DFT results

GGA-PBEsol predicts that MgPtTiO₄ in Imma (uniaxial strain ε = -1% along [001]) has an energy relative to the unstrained structure of 0.404 meV atom⁻¹ and a longitudinal stress in uniaxial tension (+) or compression (−) of -0.918 GPa.
GGA-PBEsol predicts that stannite CZTSe ((100) biaxial strain, ε = -0.75%) has an energy relative to the unstrained structure of 0.600 meV atom⁻¹ and an average in-plane stress (tensile positive) of -0.530 GPa.
r²SCAN gives SrPbTi2O6 in P4/mmm (-1.2% biaxial strain in the (001) plane) an energy relative to the unstrained structure of 4.141 meV atom⁻¹ and an average in-plane stress (tensile positive) of -4.710 GPa.
r²SCAN gives RuFeTe₂Se₂ in P2/m ((100) biaxial strain, ε = +1%) (remark: doubtful) an energy relative to the unstrained structure of 2.763 meV atom⁻¹ and an average in-plane stress (tensile positive) of 2.274 GPa.
WC gives PbSnTe₂ in P4/mmm (uniaxial strain ε = +0.8% along [001]) an energy relative to the unstrained structure of 0.715 meV atom⁻¹ and a longitudinal stress in uniaxial tension (+) or compression (−) of 0.996 GPa.
GGA-PBEsol predicts that delafossite cuprous aluminate in R-3m ((0001) biaxial strain, ε = +0.8%) has an energy relative to the unstrained structure of 1.192 meV atom⁻¹ and an average in-plane stress (tensile positive) of 2.696 GPa.
EAM (force field) gives Al₃Ni₂ in R-3m (+3% biaxial strain in (11-20), no Poisson relaxation) an energy relative to the unstrained structure of 13.66 meV atom⁻¹ and an average in-plane stress (tensile positive) of 4.811 GPa.
GFN1-xTB (tight binding) predicts that hexagonal gallium(III) nitride (+1.5% [1-100]/[0001] shear strain) has an energy relative to the unstrained structure of 0.386 meV atom⁻¹ and a tangential stress of 0.633 GPa.
GFN1-xTB (tight binding) gives Ni4Si3Ge in Pm (-2.25% biaxial strain in the (010) plane, other dimensions held) (remark: doubtful: it relaxed to a cell whose proportions differ from the given one's by over 8%) an energy relative to the unstrained structure of 9.574 meV atom⁻¹ and an average in-plane stress (tensile positive) of -5.276 GPa.
SevenNet-0 (machine-learned potential) gives In₃PAsBi in Pm ((001) biaxial strain, ε = -1.6%) an energy relative to the unstrained structure of 2.734 meV atom⁻¹ and an average in-plane stress (tensile positive) of -0.872 GPa.
MACE-MPA-0 (machine-learned potential) predicts that TiRuIrAl in P4mm ((110) biaxial strain, ε = +1.2%) has an energy relative to the unstrained structure of 5.419 meV atom⁻¹ and an average in-plane stress (tensile positive) of 4.943 GPa.
SevenNet-0 (machine-learned potential) gives Ca₃Zr₃Sn₂C₂ in P-4m2 ((100) biaxial strain, ε = -0.5%) an energy relative to the unstrained structure of 0.470 meV atom⁻¹ and an average in-plane stress (tensile positive) of -0.730 GPa.
MACE-MPA-0 (machine-learned potential) predicts that Mo₃CrN₄ in P-3m1 (+1.6% [1-100] uniaxial strain, lateral dimensions fixed) has an energy relative to the unstrained structure of 4.678 meV atom⁻¹ and a longitudinal stress in uniaxial tension (+) or compression (−) of 9.456 GPa.
PET-OMAD-S (machine-learned potential) gives a freestanding sheet of Ge₂PBr (biaxial strain ε∥ = +1.2%) an energy relative to the unstrained structure of 1.457 meV atom⁻¹ and a mean in-plane stress (σxx + σyy)/2 (negative in compression) of 0.903 N/m.
PET-OMAD-S (machine-learned potential) gives FeNi₂O₄ in Fd-3m ((001) biaxial strain, ε = -0.8%) an energy relative to the unstrained structure of 0.441 meV atom⁻¹ and an average in-plane stress (tensile positive) of -1.151 GPa.
PET-OMAD-S (machine-learned potential) gives TiSnS₄ in Imma (uniaxial strain ε = -1% along [100]) an energy relative to the unstrained structure of 0.556 meV atom⁻¹ and a longitudinal stress in uniaxial tension (+) or compression (−) of -0.844 GPa.